Simulation summary

MACE-MPA-0 (machine-learned potential) run on TaNi4Al5 in P4/mmm, +1.5% biaxial strain in the (001) plane finished: strain-induced change in total energy = 3.475 meV atom⁻¹, mean in-plane stress (negative in compression) = 2.892 GPa
MS-PBEl run on TaCsH₆ in R-3 finished: mean atomic volume = 29.9 Å3/atom
GGA-PBEsol run on palmierite-type V₂Ba₃O₈, +1% strain along the [1-100] axis, no transverse cell relaxation finished: median photon energy hν for optical transitions = 7.409 eV, strain-induced change in total energy = 0.347 meV atom⁻¹, uniaxial tensile stress (negative in compression) = 1.075 GPa
GGA-PBEsol run on Zr₄HfC₄O in I4/mmm finished: mean atomic volume = 12.5 Å3/atom
GGA-PBEsol run on PdAu3Ga6 in P3m1 finished: mean atomic volume = 18.2 Å3/atom
HSE06@PBE run on SnC in P6₃mc, -0.8% axial strain in the [11-20] direction finished: calculated minimum direct band gap = 1.574 eV
LDA run on GaSc₃Y₂N₆ in P4mm, external pressure of 5 GPa (remark: doubtful: the gap is so narrow that the bands may be crossed or inverted) finished: calculated minimum direct band gap = 0.107 eV
PET-OMAD-S (machine-learned potential) run on Lu₄PAsSb₂ in P2/m finished: lowest q = 0 optical phonon frequency ν_opt (minus sign if imaginary) = 32.15 cm-1
r²SCAN run on InNi₅Co₄ in P4/mmm finished: mean density of states in a window of roughly ±0.2 eV centred on E_F = 0.982 states/eV per atom, spin polarization ratio near the Fermi energy = -72.35 %, shear modulus (VRH average) = 74.42 GPa, Hill-averaged Young's modulus = 196.9 GPa, single-crystal elastic constant C11 = 292.0 GPa, single-crystal elastic constant C12 = 106.0 GPa
r²SCAN run on PbAlSb in P-3m1 finished: mean density of states in a window of roughly ±0.2 eV centred on E_F = 0.161 states/eV per atom
HSE run on BSb in P4₂/mnm, sheared by +3.6% between the [110] and [001] axes finished: calculated minimum direct band gap = 1.279 eV, hole effective mass m_h* harmonically averaged over directions = 0.274 mₑ, strain-induced change in total energy = 6.026 meV atom⁻¹, shear stress = 2.842 GPa
MACE-MPA-0 (machine-learned potential) run on RbCsH₂Cl₄ in I422 finished: single-crystal elastic constant C44 = 2.40 GPa, Poisson's ratio (Voigt–Reuss–Hill average) = 0.390
r²SCAN run on HfLu₂SrO₆ in R-3 finished: E_form = -3.65 eV per atom
LAK run on ZnPd₄Sr₂Ge₃ in P-4m2 finished: calculated bandgap energy = 0.00 eV
GGA-PBEsol run on Ba₃P₂O₂Se₆ in P-3m1 finished: electron band mass = 0.35 mₑ
LDA run on ReMoTaSe₆ in Cm (remark: doubtful: it includes the strain energy of another functional's geometry) finished: E_form = -0.68 eV per atom
LDA run on NiPd₄ in R-3m, ferromagnetic finished: net magnetic moment μ = 0.37 μB per atom
HSE run on CoB2PbO6 in R-3 finished: largest single-site spin moment (m_max) = 2.741 μB
PET-MAD-S 1.6 (machine-learned potential) run on Mg₃Hg₃SSe₅ in P3m1 finished: mean atomic volume = 27.5 Å3/atom
r²SCAN run on Sn₃Pt₁₂Cr in P4/mmm (remark: doubtful: it includes the strain energy of another functional's geometry) finished: E_form = -0.35 eV per atom
rVV10 run on Ne in Fm-3m, external pressure of 4 GPa finished: electron band mass = 0.71 mₑ [measured: Ne (solid, Fm-3m) at ambient pressure: electron mass 0.5 m_e (from Wannier series of Xe impurity, impurity exciton spectra)]
r²SCAN run on V8CrMo3 in C2/m finished: mean atomic volume = 13.7 Å3/atom
PET-OMat-S (machine-learned potential) run on Fe₁₂Si₅ in R32 finished: single-crystal elastic constant C44 = 48.31 GPa, Poisson's ratio (Voigt–Reuss–Hill average) = 0.337, longitudinal acoustic velocity (polycrystalline average) = 5.860 km/s, polycrystalline shear wave velocity = 2.903 km/s, Debye temperature Θ_D from the average sound velocity = 430.5 K
HSE run on InGa4PAs4 in R3m finished: calculated bandgap energy = 0.94 eV
GGA-PBEsol run on Co₄SrBaP₈ in P4/mmm, external pressure of 3 GPa finished: mean atomic volume = 16.1 Å3/atom
PET-OMat-S (machine-learned potential) run on Mn₈CrVAl₆ in I4/mmm (remark: without LO-TO splitting) finished: maximum zone-center phonon frequency (no LO-TO splitting) = 367 cm-1
GGA-PBEsol run on SrZnS2O8 in P-3 finished: calculated density = 3.840 g/cc, mean NN distance = 1.638 angstrom, cell parameter a = 4.906 angstrom, lattice parameter c = 7.159 angstrom, Sr-site bond length averaged over the 12 nearest neighbours = 2.793 angstrom
GGA-PBEsol run on Al₄SnRhSc in P4/mmm finished: mean atomic volume = 17.6 Å3/atom
GGA-PBEsol run on Nd₃GeN in Pm-3m finished: mean atomic volume = 21.8 Å3/atom
MACE-MPA-0 (machine-learned potential) run on Zr2Cu3Ga in Fmmm finished: mean atomic volume = 16.0 Å3/atom
SevenNet-l3i5 (machine-learned potential) run on CoHf₄Zr in P4/mmm, -1.2% axial strain in the [001] direction finished: strain-induced change in total energy = 0.582 meV atom⁻¹, uniaxial tensile stress (negative in compression) = -0.780 GPa
MACE-MPA-0 (machine-learned potential) run on Au₃Zr in Pmmn, biaxial ε_∥ = +1.5%, (010) plane finished: mean atomic volume = 18.8 Å3/atom